r2SCAN+rVV10 gives the initially clean, siloxane-terminated α-quartz SiO2(0001) surface after adsorption of 2.8 HF molecules per nm² (surface unit cell of 1.44 nm²) (remark: a rebuilt layer, which a real surface needn't reach; from a provisional projection) a mean ICOHP per F–Si bond, added F with 1 Si neighbours of -9.25 eV and a mean F-Si bond order (ICOBI) for added F bonded to 1 Si of 0.69.